Computed values

With r²SCAN, we obtain for CuMnS2 (I-42d) an unscreened Drude ħω_p of 3.60 eV, a lowest principal unscreened plasma frequency of 3.50 eV, a ħω of the lowest plasmon of 1.63 eV, a width of the transparency window above the plasmon of 0.67 eV, a solar absorptance of an opaque sample of 57 % and a luminous transmittance T_lum for a 10 nm thin film of 84 %. With r2SCAN+rVV10, we obtain for CsTa4S8 (R-3m) an unscreened Drude ħω_p of 3.74 eV, a lowest principal unscreened plasma frequency of 0.40 eV, a ħω of the lowest plasmon of 2.53 eV, a width of the transparency window above the plasmon of 0.00 eV, a localized surface plasmon resonance quality factor −ε1/ε2 at 633 nm of 0.29 and a solar absorptance of an opaque sample of 58 %. With r²SCAN, we obtain for Ba2NiPt3Sn4 (P-4m2) an unscreened Drude ħω_p of 4.03 eV, a lowest principal unscreened plasma frequency of 2.79 eV, a ħω of the lowest plasmon of 11.66 eV, a localized surface plasmon resonance quality factor −ε1/ε2 at 633 nm of 0.59, a solar absorptance of an opaque sample of 40 % and a luminous transmittance T_lum for a 10 nm thin film of 36 %. Calculations on TaCoRh2 (P4/mmm) with r²SCAN yield an unscreened Drude ħω_p of 4.64 eV, a lowest principal unscreened plasma frequency of 4.47 eV, a ħω of the lowest plasmon of 10.75 eV, a solar absorptance of an opaque sample of 42 %, a luminous transmittance T_lum for a 10 nm thin film of 10 % and a width of the hyperbolic region of 0.00 eV. With r²SCAN, we obtain for ScIn2 (Pnma) an unscreened Drude ħω_p of 3.57 eV, a lowest principal unscreened plasma frequency of 2.98 eV, a ħω of the lowest plasmon of 12.37 eV, a localized surface plasmon resonance quality factor −ε1/ε2 at 633 nm of 0.05, a solar absorptance of an opaque sample of 38 % and a luminous transmittance T_lum for a 10 nm thin film of 22 %. With r²SCAN, we obtain for LaWC2 (Pnma) an unscreened Drude ħω_p of 2.80 eV, a lowest principal unscreened plasma frequency of 2.49 eV, a ħω of the lowest plasmon of 13.85 eV, a solar absorptance of an opaque sample of 53 %, a luminous transmittance T_lum for a 10 nm thin film of 31 % and a width of the hyperbolic region of 0.00 eV. With r²SCAN, we obtain for La2Ga2Ge (C2/m) an unscreened Drude ħω_p of 2.55 eV, a lowest principal unscreened plasma frequency of 2.39 eV, a ħω of the lowest plasmon of 12.85 eV, a solar absorptance of an opaque sample of 48 %, a luminous transmittance T_lum for a 10 nm thin film of 27 % and a width of the hyperbolic region of 0.00 eV. Calculations on Pt3Ag (P4/mmm) with r²SCAN yield an unscreened Drude ħω_p of 5.78 eV, a lowest principal unscreened plasma frequency of 3.73 eV, a localized surface plasmon resonance quality factor −ε1/ε2 at 633 nm of 0.82, a solar absorptance of an opaque sample of 26 %, a luminous transmittance T_lum for a 10 nm thin film of 21 % and a width of the hyperbolic region of 0.00 eV. With r²SCAN, we obtain for ScZrRuZn (F-43m) an unscreened Drude ħω_p of 4.04 eV, a ħω of the lowest plasmon of 14.14 eV, a solar absorptance of an opaque sample of 46 %, a luminous transmittance T_lum for a 10 nm thin film of 24 % and a ⟨ε2^inter⟩ (800–2500 nm) of 31. Calculations on YPt2Al3 (P6/mmm) with r²SCAN yield an unscreened Drude ħω_p of 4.39 eV, a lowest principal unscreened plasma frequency of 3.75 eV, a ħω of the lowest plasmon of 16.00 eV, a localized surface plasmon resonance quality factor −ε1/ε2 at 633 nm of 0.56, a solar absorptance of an opaque sample of 35 % and a luminous transmittance T_lum for a 10 nm thin film of 34 %. Calculations on LiMgPd2In2 (P-3m1) with r²SCAN yield an unscreened Drude ħω_p of 6.18 eV, a lowest principal unscreened plasma frequency of 6.11 eV, a ħω of the lowest plasmon of 12.18 eV, a localized surface plasmon resonance quality factor −ε1/ε2 at 633 nm of 0.93, a solar absorptance of an opaque sample of 33 % and a luminous transmittance T_lum for a 10 nm thin film of 37 %. Calculations on TiCoRuGe (F-43m) with r²SCAN yield an unscreened Drude ħω_p of 2.91 eV, a ħω of the lowest plasmon of 19.09 eV, a solar absorptance of an opaque sample of 51 %, a luminous transmittance T_lum for a 10 nm thin film of 22 % and a ⟨ε2^inter⟩ (800–2500 nm) of 15. Calculations on VRu4Ga3 (I4/mmm) with r²SCAN yield an unscreened Drude ħω_p of 4.52 eV, a lowest principal unscreened plasma frequency of 4.01 eV, a ħω of the lowest plasmon of 19.97 eV, a solar absorptance of an opaque sample of 44 %, a luminous transmittance T_lum for a 10 nm thin film of 14 % and a width of the hyperbolic region of 0.00 eV. Calculations on AgCu3Se3 (R-3) with r²SCAN yield an unscreened Drude ħω_p of 3.16 eV, a lowest principal unscreened plasma frequency of 2.37 eV, a ħω of the lowest plasmon of 2.05 eV, a width of the transparency window above the plasmon of 0.00 eV, a solar absorptance of an opaque sample of 55 % and a luminous transmittance T_lum for a 10 nm thin film of 77 %. Calculations on Pd5CuAg4 (P4/mmm) with r²SCAN yield an unscreened Drude ħω_p of 6.62 eV, a lowest principal unscreened plasma frequency of 5.91 eV, a localized surface plasmon resonance quality factor −ε1/ε2 at 633 nm of 0.48, a solar absorptance of an opaque sample of 34 %, a luminous transmittance T_lum for a 10 nm thin film of 32 % and a width of the hyperbolic region of 0.00 eV. With r²SCAN, we obtain for AgAu3 (I4/mmm) an unscreened Drude ħω_p of 8.37 eV, a lowest principal unscreened plasma frequency of 8.29 eV, a localized surface plasmon resonance quality factor −ε1/ε2 at 633 nm of 6.6, a solar absorptance of an opaque sample of 19 %, a luminous transmittance T_lum for a 10 nm thin film of 64 % and a width of the hyperbolic region of 0.00 eV. With r²SCAN, we obtain for MgRh4Zn2Al (P4/mmm) an unscreened Drude ħω_p of 6.48 eV, a lowest principal unscreened plasma frequency of 6.43 eV, a localized surface plasmon resonance quality factor −ε1/ε2 at 633 nm of 0.12, a solar absorptance of an opaque sample of 37 %, a luminous transmittance T_lum for a 10 nm thin film of 31 % and a ⟨ε2^inter⟩ (800–2500 nm) of 17. Calculations on CaLaAgAu (F-43m) with r²SCAN yield an unscreened Drude ħω_p of 4.55 eV, a ħω of the lowest plasmon of 11.11 eV, a localized surface plasmon resonance quality factor −ε1/ε2 at 633 nm of 0.38, a solar absorptance of an opaque sample of 41 %, a luminous transmittance T_lum for a 10 nm thin film of 49 % and a ⟨ε2^inter⟩ (800–2500 nm) of 26. Calculations on Cu2Ag5Au5 (C2/m) with r²SCAN yield an unscreened Drude ħω_p of 7.37 eV, a lowest principal unscreened plasma frequency of 7.09 eV, a localized surface plasmon resonance quality factor −ε1/ε2 at 633 nm of 4.7, a solar absorptance of an opaque sample of 18 %, a luminous transmittance T_lum for a 10 nm thin film of 55 % and a width of the hyperbolic region of 0.00 eV. With r²SCAN, we obtain for Y2MgRh5B2 (P4/mbm) an unscreened Drude ħω_p of 3.88 eV, a lowest principal unscreened plasma frequency of 3.44 eV, a ħω of the lowest plasmon of 12.99 eV, a solar absorptance of an opaque sample of 45 %, a luminous transmittance T_lum for a 10 nm thin film of 27 % and a width of the hyperbolic region of 0.00 eV. With r²SCAN, we obtain for Sr3In3Ga8 (Immm) an unscreened Drude ħω_p of 4.36 eV, a lowest principal unscreened plasma frequency of 3.33 eV, a ħω of the lowest plasmon of 12.28 eV, a localized surface plasmon resonance quality factor −ε1/ε2 at 633 nm of 0.26, a solar absorptance of an opaque sample of 32 % and a luminous transmittance T_lum for a 10 nm thin film of 17 %. With r²SCAN, we obtain for Ta5Ga4 (P63/mcm) an unscreened Drude ħω_p of 2.82 eV, a lowest principal unscreened plasma frequency of 2.63 eV, a ħω of the lowest plasmon of 19.51 eV, a solar absorptance of an opaque sample of 44 %, a luminous transmittance T_lum for a 10 nm thin film of 23 % and a width of the hyperbolic region of 0.00 eV. Calculations on La3IrBiO (P21/m) with r2SCAN+rVV10 yield an unscreened Drude ħω_p of 2.15 eV, a lowest principal unscreened plasma frequency of 1.36 eV, a ħω of the lowest plasmon of 11.60 eV, a solar absorptance of an opaque sample of 59 %, a luminous transmittance T_lum for a 10 nm thin film of 27 % and a width of the hyperbolic region of 0.00 eV. Calculations on Ca2AgSn8 (P4/mmm) with r²SCAN yield an unscreened Drude ħω_p of 5.44 eV, a lowest principal unscreened plasma frequency of 4.98 eV, a ħω of the lowest plasmon of 12.98 eV, a localized surface plasmon resonance quality factor −ε1/ε2 at 633 nm of 1.4, a solar absorptance of an opaque sample of 19 % and a luminous transmittance T_lum for a 10 nm thin film of 20 %. Calculations on V2Rh3In (P4/mmm) with r²SCAN yield an unscreened Drude ħω_p of 3.82 eV, a lowest principal unscreened plasma frequency of 3.04 eV, a ħω of the lowest plasmon of 11.61 eV, a solar absorptance of an opaque sample of 37 %, a luminous transmittance T_lum for a 10 nm thin film of 15 % and a width of the hyperbolic region of 0.00 eV. Calculations on Sr4Rh2CuZn (P-6m2) with r2SCAN+rVV10 yield an unscreened Drude ħω_p of 2.93 eV, a lowest principal unscreened plasma frequency of 2.72 eV, a ħω of the lowest plasmon of 5.92 eV, a localized surface plasmon resonance quality factor −ε1/ε2 at 633 nm of 0.06, a solar absorptance of an opaque sample of 46 % and a luminous transmittance T_lum for a 10 nm thin film of 37 %. Calculations on Pd8AuTe2 (C2/m) with r²SCAN yield an unscreened Drude ħω_p of 3.86 eV, a lowest principal unscreened plasma frequency of 3.36 eV, a localized surface plasmon resonance quality factor −ε1/ε2 at 633 nm of 0.36, a solar absorptance of an opaque sample of 36 %, a luminous transmittance T_lum for a 10 nm thin film of 24 % and a width of the hyperbolic region of 0.00 eV. Calculations on TlCuTe (P-6m2) with r2SCAN+rVV10 yield an unscreened Drude ħω_p of 1.81 eV, a lowest principal unscreened plasma frequency of 1.37 eV, a ħω of the lowest plasmon of 12.15 eV, a solar absorptance of an opaque sample of 64 %, a luminous transmittance T_lum for a 10 nm thin film of 34 % and a width of the hyperbolic region of 0.04 eV. With r2SCAN+rVV10, we obtain for CoTeS (P3m1) an unscreened Drude ħω_p of 4.41 eV, a lowest principal unscreened plasma frequency of 2.89 eV, a ħω of the lowest plasmon of 6.78 eV, a solar absorptance of an opaque sample of 46 %, a luminous transmittance T_lum for a 10 nm thin film of 23 % and a width of the hyperbolic region of 0.00 eV. With r²SCAN, we obtain for Sc3Zn4Sn2 (C2/m) an unscreened Drude ħω_p of 3.70 eV, a lowest principal unscreened plasma frequency of 3.25 eV, a ħω of the lowest plasmon of 14.08 eV, a solar absorptance of an opaque sample of 47 %, a luminous transmittance T_lum for a 10 nm thin film of 26 % and a width of the hyperbolic region of 0.00 eV. With r²SCAN, we obtain for La2PdAg2 (Amm2) an unscreened Drude ħω_p of 3.50 eV, a lowest principal unscreened plasma frequency of 3.03 eV, a ħω of the lowest plasmon of 10.62 eV, a localized surface plasmon resonance quality factor −ε1/ε2 at 633 nm of 0.41, a solar absorptance of an opaque sample of 42 % and a luminous transmittance T_lum for a 10 nm thin film of 42 %. Calculations on SmRhIn (P-62m) with r²SCAN yield an unscreened Drude ħω_p of 3.42 eV, a lowest principal unscreened plasma frequency of 2.87 eV, a ħω of the lowest plasmon of 13.02 eV, a solar absorptance of an opaque sample of 41 %, a luminous transmittance T_lum for a 10 nm thin film of 25 % and a width of the hyperbolic region of 0.00 eV.